Calculated properties

orthorhombic nickel germanide(100) surface, 10.8 Å film by DFT-r2SCAN -> work function 4.75 eV
1T-titanium diselenide, 2D form, 1 layer by DFT (LDA) -> work function 5.58 eV
hafnium zirconium vanadium selenide (HfZrVSe$_6$), 2D form by MS2 -> work function 5.82 eV
InS, I substituting for S in a sheet, 1 in 18 by DFT-PBEsol (remark: doubtful) -> work function 4.23 eV
NiAs-type SnPt(10-10) surface, 7.1 Å film by DFT-PBEsol -> work function 4.36 eV
trigonal HfSeTe (space group P3m1, trigonal), 2D form, 2 layers by rev-vdW-DF2 (remark: doubtful) -> work function 5.04 eV
rhombohedral indium copper oxide (InCu$_3$O$_2$) (space group R-3m, rhombohedral), (0001) surface plane, 9.7 Å film by WC -> work function 4.45 eV
tetragonal manganese distannide(101) surface (space group I4/mcm, tetragonal), 8.2 Å film by DFT (LDA) -> work function 4.54 eV
Au-Ag compound AuAg, thin film exposing the (11-20) face, about 9 Å thick ({110} on the underlying cubic axes) by DFT-PBE -> work function 4.57 eV
α-strontium disilicide(001) surface, 6.5 Å film by DFT-PBEsol -> work function 3.45 eV
hexagonal W$_2$CSi(11-20) surface (space group P-6m2, hexagonal), 5.9 Å film by DFT-PBE -> work function 4.32 eV
cubic Li-Cd compound Li$_3$Cd(110) surface (space group Fm-3m, cubic), 7.0 Å film by DFT-PBE -> work function 3.45 eV
monoclinic Nb-V compound Nb$_5$V$_2$(100) surface (space group C2/m, monoclinic), 4.6 Å film by DFT-r2SCAN -> work function 3.72 eV
tetragonal indium gallium selenide (InGaSe$_2$) (space group P4/mmm, tetragonal), (110) surface plane, 8.6 Å film by vdW-DF-C09 -> work function 4.75 eV
trigonal H$_2$CoO$_2$ (space group P-3m1, trigonal), 2D form, 3 layers by r2SCAN+rVV10 -> work function 1.87 eV
orthorhombic W-Mo compound W$_2$Mo(010) surface (space group Cmmm, orthorhombic), 19.1 Å film by DFT-PBE -> work function 4.01 eV
rhombohedral ScSbSe$_2$Te (space group R3m, rhombohedral), 2D form, 2 layers by PBE+D3(BJ) (remark: doubtful) -> work function 3.83 eV
FeB (space group Cmcm), (001) surface, 4.4 Å film by DFT-PBEsol -> work function 5.11 eV; vs experiment: FeB (Pnma): work function = 3.6 eV
trigonal NiLiO$_6$I(11-20) surface (space group P312, trigonal), 5.0 Å film by DFT-PBE -> work function 6.91 eV
tetragonal rutile vanadium dioxide(100) surface, 11.4 Å film by DFT (LDA) (remark: doubtful) -> work function 6.09 eV; vs experiment: VO2 (P21/c): work function = 4.81 eV
Mg-Ag compound MgAg$_2$, thin film exposing the (001) face, about 10 Å thick ({0001} on the underlying hexagonal axes) by r2SCAN+D3(BJ) -> work function 4.18 eV
rhombohedral WSSe (space group R3m, rhombohedral), 2D form, 4 layers by PBE+D3(BJ) (remark: doubtful) -> work function 3.21 eV
BaAu2 (space group P6/mmm), (11-20) surface, 9.6 Å film by DFT-r2SCAN -> work function 3.06 eV
HfTiGeSi3, (100) film, about 9 Å thick (on the ordered crystal's own axes), with Pt for the outermost Ge by DFT-PBE -> work function 4.16 eV
Ti2SiSn (space group Pmn21), (100) surface, 3.8 Å film by DFT-PBE -> work function 4.37 eV
E-phase NiTiSi(001) surface, 7.0 Å film by DFT-PBE -> work function 3.93 eV
Sb2SeTe2, As substituting for Te (6-fold site) in a sheet, 7.14% As by DFT-PBEsol (remark: doubtful) -> work function 5.36 eV
orthorhombic hafnium titanium silicide (HfTiSi$_2$) (space group Pmn2$_1$, orthorhombic), (100) surface plane, 5.6 Å film by revPBE -> work function 3.60 eV
LiAl3 (space group I4/mmm), (100) surface, 10.1 Å film by PW91 -> work function 4.06 eV
orthorhombic titanium zinc silicide (Ti$_2$ZnSi) (space group Pmmm, orthorhombic), (110) surface plane, 6.8 Å film by DFT-PBEsol -> work function 4.01 eV
tetragonal NbHfCN(110) surface (space group P4/mmm, tetragonal), 9.0 Å film by DFT-PBE -> work function 3.00 eV
Sb4S3Te3, Cl substituting for S (5-fold site) in a sheet, 1 in 6 by DFT-PBEsol (remark: doubtful) -> work function 4.18 eV